Computed values

Within r2SCAN, GeO2, doped with 10^16.3 cm⁻³ Ga, grown at 1000 °C with anion share 1 is found to have a Fermi energy at 300 K of 0.200 eV and a thermodynamic supersaturation of -1.94 eV.
a cubic GaN crystal with 10^15 magnesium atoms per cubic centimeter, grown at 960 °C and anion share 1 in a hydrogen ambient of 10^−1 bar and subsequently heat-treated at 800 °C was studied in r2SCAN (remark: hydrogen from H2 or its compound with the anion, whichever gives it the lower chemical potential), where its Fermi energy at 300 K equals 0.297 eV and its acceptor binding energy equals 0.127 eV.